Simulation summary

| Crystal | System | Method | Remark | Quadrupole coupling C_Q of ⁶⁷Zn [MHz] |
|---|---|---|---|---|
| melt-quenched amorphous InGaZnO4 (quench rate 3 K/ps) | Zn atom (bonded to 4 O; 2.39 Å from the defect) at interstitial H (charge -1; as a hydroxyl; nearest metals Ga at 2.4 Å, In at 2.4 Å, Zn at 2.4 Å, In at 2.7 Å and Ga at 3.4 Å) | HSE06 on r2SCAN geometries | such values missed their lab check; a learned potential made the glass; metals trap two of the electrons, and in HSE06 such forms are almost never as stable as charge +1; includes a lasting rearrangement of the glass | 23.4 |